First-principles data

* VNi6 (space group R-3m, rhombohedral): r2SCAN meta-GGA plasma frequency 2.78 eV, square root of the mean-square Fermi velocity 1.80 ×10⁵ m/s, product of electrical resistivity ρ and carrier mean free path λ 12.7 ×10⁻¹⁶ Ω m², ωp,min 2.54 eV, plasma frequency along the direction where it is highest 2.89 eV, ρ0λ along the best axis 12.4 ×10⁻¹⁶ Ω m²
* Li2HgSnSe4 (space group I-42m, tetragonal): r2SCAN+rVV10 first-neighbor distance r(Li–Se) 2.51 Å, first-neighbor distance r(Sn–Se) 2.54 Å, first-neighbor distance r(Hg–Se) 2.68 Å
* FeCo2Ir9 (space group P4/mmm): r2SCAN meta-GGA largest sphere-integrated spin magnetic moment 3.24 Bohr magnetons
* Y4CuAu3 (space group Pmm2): r2SCAN meta-GGA ε2^inter(3 eV) 5.6, ε2^inter(5 eV) 5.5
* Ta2NiPd6 (space group Fmmm): r2SCAN meta-GGA reflectance at 450 nm 57 %, reflectance at 550 nm 57 %, reflectance at 633 nm 57 %, reflectance at 650 nm 57 %
* C3H10NI (space group P2_1/m, monoclinic): r2SCAN+rVV10 N-site Vzz -2.19 ×10²¹ V/m², ηQ(N) 0.04, unsigned quadrupole coupling constant (QCC) of N 1.08 MHz, highest-frequency N NQR line 0.823 MHz, I-site Vzz 8.46 ×10²¹ V/m², ηQ(I) 0.12
* Ta2PdS6 (space group C2/m): r2SCAN+rVV10 palladium 4d occupation number per atom 8.8, Pd 4d-band center vs. EF (occupied states) -3.53 eV, tantalum 5d occupation number per atom 3.6, sulfur 3p occupation number per atom 4.4, S 3p-band center vs. EF (occupied states) -3.52 eV
* BP2H5 (space group P1): r2SCAN+rVV10 hull distance 79 meV atom⁻¹, crystal binding energy relative to isolated atoms 3.20 eV per atom, density ρ 1.45 g cm⁻³